{"compound": "WF3", "space_group": "Pm-3m", "method": "HSE06+D3", "calculated minimum direct band gap [eV]": 3.85, "density [g/cm^3]": 5.89}